First-principles data

Formula & Space group & Case & Functional & Remark & Result \\
\hline
Mn$_{2}$ZnS$_{3}$ & C2/c & - & optB88-vdW & not the ground state & total magnetic moment per atom 1.5 μ_B/atom \\
MgSnN$_{2}$ & P3m1 & (0001) plane strained biaxially by -1% & GGA-PBE & - & volume per atom 14 Å³/atom \\